Calculated properties

Within r²SCAN, the recoil ejection of Ga from the surface of clean GaP(110) surface (Ga knocked outward at 0° to the surface normal, starting 0.60 Å below the highest atom, 3 Ga-P bonds to the substrate, 1.25 nm² supercell at 0 K) (remark: on a coarse k-mesh that may miss the band edges) is found to have a calculated band-gap energy of the slab before the impulse is applied of 1.87 eV.